A neutral F interstitial in rhombohedral F6 Pb1 Re1 (R-3) (32-atom supercell) was studied in r2SCAN, where its total spin moment m_s of the cell equals 11 μ_B and its maximum site-projected spin moment equals 1.633 μ_B. Within optPBE-vdW, In substituting for Ge in K2MnGeF6 (R-3) (1 in 4) is found to have a total spin moment m_s of the cell of 19 μ_B and a maximum site-projected spin moment of 4.512 μ_B. The neutral B vacancy in dolomite-type CaB2SnO6 (40-atom supercell) was studied in LDA, where its total spin moment m_s of the cell equals 3 μ_B and its maximum site-projected spin moment equals 0.877 μ_B. Within PBEsol, the neutral Cd vacancy (site 3 of 3) in rhombohedral Al1 Cd3 In1 O6 (R3m) (33-atom supercell) (remark: doubtful: the moment doesn't fit the electron count, so bands are partly filled on this k-mesh) is found to have a total spin moment m_s of the cell of 1.75 μ_B and a maximum site-projected spin moment of 0.312 μ_B. A Sb substitutional on Te in triclinic Al1 Ga1 Se3 Te1 Zn1 (P1) (1/5 substitution) was studied in EV93, where its total spin moment m_s of the cell equals 0.994 μ_B and its maximum site-projected spin moment equals 0.318 μ_B. A Bi substitutional on Ge in orthorhombic Ge1 N4 Si1 Zr1 (I2_12_12_1) (1/4 substitution) was studied in LDA (remark: doubtful), where its total spin moment m_s of the cell equals 0.276 μ_B and its maximum site-projected spin moment equals 0.074 μ_B. Within r2SCAN+D3(BJ), a P substitutional on Se (site 2 of 4) in trigonal Hf2 S2 Se4 Sn1 (P3m1) (1/16 substitution) (remark: doubtful: the moment doesn't fit the electron count, so bands are partly filled on this k-mesh) is found to have a total spin moment m_s of the cell of 0.556 μ_B and a maximum site-projected spin moment of 0.121 μ_B. A Zn substitutional on Li in hexagonal Cr1 Li1 O4 Rb1 (P6_3) (1/6 substitution) was studied in r2SCAN, where its total spin moment m_s of the cell equals 1 μ_B and its maximum site-projected spin moment equals 0.279 μ_B. Within DD-RSH-CAM, Cl substituting for Se in CdInAlSe4 (I-4) (1 in 20) (remark: doubtful) is found to have a total spin moment m_s of the cell of 1 μ_B. Within PBEsol, N substituting for O (site 1 of 2) in La2PbTiO6 (R3) (1 in 24) (remark: doubtful) is found to have a total spin moment m_s of the cell of 0.318 μ_B and a maximum site-projected spin moment of 0.088 μ_B. Within r2SCAN, In substituting for Hg in CsNaHgS2 (Cmme) (1 in 6) is found to have a total spin moment m_s of the cell of 1 μ_B and a maximum site-projected spin moment of 0.169 μ_B. Within LDA, a Ni substitutional on Hg in stannite Cu2HgGeS4 (I-42m) (1/4 substitution) (remark: doubtful) is found to have a total spin moment m_s of the cell of 0.000 μ_B. Within r2SCAN, a Br substitutional on Te in orthorhombic O1 Sr2 Te1 (Cmcm) (1/8 substitution) (remark: doubtful) is found to have a total spin moment m_s of the cell of 0.325 μ_B and a maximum site-projected spin moment of 0.005 μ_B. W substituting for Y in YVO4 (I41/amd) (1 in 6) was studied in MS-PBEl (remark: doubtful), where its total spin moment m_s of the cell equals 2.925 μ_B. Within r2SCAN, a Pd substitutional on Ni (site 1 of 2) in rhombohedral Ni4 O8 Sr1 (R-3m) (1/8 substitution) is found to have a total spin moment m_s of the cell of 3.999 μ_B and a maximum site-projected spin moment of 0.873 μ_B. Ag substituting for Cu in YCuF6 (R-3) (1 in 4) was studied in r2SCAN (remark: doubtful), where its total spin moment m_s of the cell equals 4 μ_B.